We ran MACE-MPA-0 (machine-learned potential) on tetragonal Ba2TaO4 (#139) and found that its volume per atom is 16.9 Å3/atom.
When Ti3Au2In (P4/mmm) (at 8 GPa) is calculated with DFT-HSE06 (remark: doubtful), the volume per atom is 16.7 Å3/atom.
We ran DFT-PBEsol on Ni5Sn (Cmmm) (+3% biaxial strain in the (001) plane) and found that its volume per atom is 11.9 Å3/atom.
We ran DFT-PBEsol on trigonal Zr3NbAl2C2 (#164) (ordered, space group P-3m1, 17% unlike pairs) and found that its volume per atom is 16.2 Å3/atom.
We ran vdW-DF3-opt1 on BaAuSeF (P4/nmm) and found that its volume per atom is 21.4 Å3/atom.
We ran PET-MAD-S 1.6 (machine-learned potential) on trigonal Zr2C (dizirconium carbide) (#164) and found that its volume per atom is 17.9 Å3/atom.
When triclinic In12C2P3N (#1) is calculated with DFT-PBEsol, the volume per atom is 20.1 Å3/atom.
When trigonal Sc6C (#162) is calculated with MS0, the volume per atom is 22.6 Å3/atom.
When rhombohedral In2B2Al3As7 (#160) (biaxially strained by -3% in the (0001) plane) is calculated with DFT (LDA), the volume per atom is 20.2 Å3/atom.
When monoclinic ordered Zr0.75Hf0.25Se0.5Te1.5 (#10) (biaxially strained by +2.4% in the (010) plane) is calculated with r2SCAN+rVV10, the volume per atom is 31.2 Å3/atom.
We ran DFT-PBEsol on Sr3Nb2O8 (R-3m) and found that its volume per atom is 15.5 Å3/atom.
We ran PET-OMat-S (machine-learned potential) on rhombohedral LaCu2Ga (#166) and found that its volume per atom is 19.7 Å3/atom.